Crystal, Space group, Case, Theory, Remark, Relative energy taking the P3m1 atomic ordering with 25% unlike-species pairs as zero [meV/atom]
InGaN2, P3m1, P3m1 order with 38% unlike pairs, MACE-MPA-0+D3(BJ) (machine-learned potential), -, -3.517
SnSiC₂, P3m1, "P3m1 ordering, 12% unlike pairs", HSE06 hybrid DFT, doubtful: it includes the strain energy of another functional's geometry, 6.088
CdZnS2, P63mc, P3m1 order with 50% unlike pairs, DFT (PBEsol), doubtful: it includes the strain energy of another functional's geometry, -0.347
GaAlN2, P3m1, P3m1 order with 50% unlike pairs, PET-OMAD-S (machine-learned potential), -, 0.064